First-principles data

LDA predicts that AlGe2TaO6 (P4/mmm, no. 123) has a computed band-gap energy of 1.2 eV. Stillinger-Weber (force field) gives Zn6S4SeTe (P3m1, no. 156) a bulk modulus K of 100 GPa. PBEsol predicts that FeB-type ThSi has a bulk modulus K of 102 GPa. r2SCAN predicts that MoN (P6_3/mmc, no. 194) (remark: without LO-TO splitting) has a maximum zone-center phonon frequency (no LO-TO splitting) of 601 cm⁻¹. HSE06@PBE predicts that CdTe (P6_422, no. 181) has a computed minimum direct energy gap of 0.894 eV. When CdTe (zinc blende, F-43m) is measured, the band gap is 1.5 eV. CHGNet 0.3.0 (machine-learned potential) gives rutile MgF2 (P42/mnm) (-0.8% biaxial strain in the (001) plane) an energy difference ΔE with respect to the unstrained lattice of 0.673 meV/atom and an average in-plane stress (tensile positive) of -1.250 GPa. PBEsol gives HgZn3S4 (Pm, no. 6) (P = 4.5 GPa) a lowest ω_opt(Γ) (< 0 if imaginary) of 20.36 cm⁻¹. PET-OMAD-S+D3(BJ) (machine-learned potential) predicts that YScGaN3 (P3m1, no. 156) has a heat of formation of -1.4 eV per atom.